Simulation summary

Crystal; Symmetry; System; Method; Remark; Result
monoclinic hafnium oxide; P21/c, monoclinic; point defect Rh_i, charge -1, atom: O with 1 Rh at 2.02 Å and 3 Hf at 2.10 to 2.19 Å, 2.0 Å from the defect; HSE06 ΔSCF on r2SCAN geometries; such values missed their lab check; "O 1s binding energy shift with respect to the corresponding site in the pristine bulk 0.24 eV; O 1s core-level binding energy shift relative to the average over O sites in the perfect crystal -0.02 eV"
copper; Fm-3m, cubic; free-standing (111) slab, 3.1 nm thick,, 15 atomic planes, ordered array of 9 F adatoms per nm² on the upper surface; DFT-r2SCAN; this method missed its lab check on elements' work functions; work function Φ averaged over both faces 5.72 eV
SiHI3 surface species on a Mo3Si(110) slab with silicon termination; -; -; RPBE//rev-vdW-DF2; the same calculation in rev-vdW-DF2 missed its lab check on binding energies; "harmonic free energy of adsorption at 10 Pa and 200 °C 0.64 eV; harmonic free energy of adsorption at 10 Pa and 300 °C 0.91 eV; harmonic free energy of adsorption at 10 Pa and 400 °C 1.17 eV"
gas-phase reaction WCl5(OH) → WCl5 + OH; -; -; a collision-limit estimate on CCSD(T)//PBE0-D3(BJ); "not checked against measurements; spin-orbit coupling is treated only roughly"; "log10 of the upper-bound first-order rate constant (s⁻¹) in the high-pressure limit at 200 °C -12.8; log10 of the upper-bound first-order rate constant (s⁻¹) in the high-pressure limit at 300 °C -7.5; log10 of the upper-bound first-order rate constant (s⁻¹) in the high-pressure limit at 400 °C -3.8"
cubic gallium phosphide; -; H hopping between interstitial positions, path: the lowest for long-range travel, charge -1; DFT-r2SCAN; not checked against measurements; "migration energy barrier 0.94 eV; migration volume ΔV_m = ∂E_m/∂P -0.4 Å^3; slope of migration energy vs. tensile biaxial strain in the (001) plane 3 meV/%; (∂E_m/∂ε)_min over orientations, uniaxial stress along [110], tension positive -27 meV/%; maximum strain derivative of the migration barrier over orientations, uniaxial stress along [110] (tensile strain positive) 29 meV/%"
the gas-phase ion-pair formation e⁻ + Rh(hfac)(CO)2 → Rh(CO)2⁺ + hfac⁻ + e⁻; -; hfac: hexafluoroacetylacetonato; B2GP-PLYP-D3(BJ)//ωB97X-D3(BJ); "not checked against measurements; a ground state's spin is unsure"; thermodynamic threshold energy at 0 K 8.43 eV
wurtzite GaN; P63mc; Sn on Ga's site next to a vacancy of N, net spin 1 μB at charge +1 and 0 μB at charge 0; DFT-r2SCAN; such energies were too low in their lab check; "vertical excitation energy from the defect level to the CBM, initial charge state 0 1.06 eV; classical (Franck-Condon) emission energy for radiative hole capture at charge 0 1.31 eV"
Ru(10-15) with adsorbed cyclo-CH2CH2CH2CH2CH2; -; -; optB88-vdW//rev-vdW-DF2; the same calculation in rev-vdW-DF2 missed its lab check on binding energies; "harmonic free energy of adsorption at 10 Pa and 200 °C 0.41 eV; harmonic free energy of adsorption at 10 Pa and 300 °C 0.66 eV; harmonic free energy of adsorption at 10 Pa and 400 °C 0.91 eV"